DFT results

crystal, space group, case, functional, remark, result
Sn4CuCo, P4/mmm, "(101) face, 14.4 Å film", OFR2, doubtful: it includes the strain energy of another functional's geometry, surface energy per unit area 0.7 J m⁻²
Pt7Ag2, P-31m, -, PET-MAD-S 1.6 (machine-learned potential), -, second-order elastic constant C44 29.90 GPa; Poisson's ratio (Voigt–Reuss–Hill average) 0.384; polycrystalline longitudinal sound velocity 3.769 km s⁻¹; vt (polycrystal) 1.636 km s⁻¹; θD from elastic constants 219.4 K